Simulation summary

Task: estimate the DFT (r2SCAN) result for CrB-type GaLu.
Answer: theoretical Eg 0.00 eV

Task: estimate the PBEsol+DMFT at 600 K with a fixed double counting result for manganese platinum silicide (MnPtSi) (space group Pnma) (double counting: fixed, kelvin: 600).
Answer: relative DMFT spectral weight of the magnetic ions at the poorer gap edge (taken as 0 for no gap or a gap set by a wide band) 0.0 % and DMFT lasting moment m averaged over the Mn sites 3.3 μB

Task: estimate the hybrid DFT (HSE06) result for copper zinc gallium telluride (CuZn2GaTe4) (space group I-42m).
Answer: theoretical Eg 1.77 eV

Task: estimate the DFT (r2SCAN) result for intermetallic NaPdSn (space group I-42m).
Answer: formation energy from the elements -0.41 eV atom⁻¹

Task: estimate the DFT (r2SCAN) result for cesium nickel oxide (Cs6Ni2O7) (space group C2/m).
Answer: formation energy from the elements -1.22 eV atom⁻¹

Q: What does r2SCAN+rVV10 give for Sr2P2Se6 (space group P21/c)?
A: The formation energy from the elements is -1.14 eV atom⁻¹.

Q: What does isotropic Eliashberg theory in PBEsol give for calcium rhodium arsenide (Ca2Rh3As) (space group R-3m)?
A: The isotropic Migdal–Eliashberg critical temperature is 0.3 K.

Q: What does DFT (r2SCAN) give for EuPb2SbO6 (space group R-3)?
A: The max. atomic moment is 5.95 μB, the magnetisation μ0M is 0.47 T and the energy gain of the FM state over the most stable alternative spin configuration is 1 meV per magnetic atom.